First-principles data

LAK on r2SCAN geometries predicts that an O atom (neighbours In at 2.16 Å (which has 3 O), In at 2.20 Å (5 O), In at 2.21 Å (6 O), In at 2.44 Å (5 O); 2.79 Å from the defect) at an O vacancy with one H 3.3 Å away (charge 0; as H on metal; the missing O was bonded to 1 In and 2 Zn; the metals nearest to the vacant site are In at 2.0 Å, In at 2.0 Å, In at 2.6 Å, In at 2.7 Å and In at 3.8 Å) in a-In-Zn-O (cation ratio In:Zn = 2:1) (remark: not checked against measurements; a learned potential made the glass; it may ionize in a larger cell; this form is never the stable one in HSE06) has a ¹⁷O Fermi contact term of -43.3 MHz, a ¹⁷O hyperfine principal value (smallest in magnitude) of -33.5 MHz, an intermediate-magnitude ¹⁷O A-tensor principal component of -33.9 MHz and a ¹⁷O hyperfine tensor eigenvalue of greatest magnitude of -62.6 MHz.
PBEsol gives B1-phase AlN with Mg occupying 25% and W occupying 8.33% of cation sites (stress-free, one quasi-random Al32Mg12W4N48 cell) (remark: not checked against measurements) a unit-cell parameter a of 4.146 Å.
r²SCAN gives an additional F atom in a-TiN (in one cell, at the most stable site, with nearby atoms Ti 2.06, Ti 2.13, Ti 2.13 Å away) (remark: a most stable site has a host atom moved to another place, and a lower one may have been missed; a learned potential made the glass) a F Bader charge of -0.83 e, an approximate partial molar volume of fluorine (per atom) of 2.5 Å^3 and a maximum host-atom displacement (Ti atom) of 4.02 Å.
r2SCAN ΔSCF on r2SCAN+rVV10 geometries gives an Al atom (bonded to N, and to 3 Ru of the surface) of intact adsorbed AlH3(NMe3) on clean Ru(0001) surface (coverage 0.99 per nm²) (remark: its lab check passed, but had no case like this; its calibration, in a metal, may not carry over) an Al 2p3/2 BE (vs. E$_{F}$, one-point calibration to experiment) of 73.25 eV.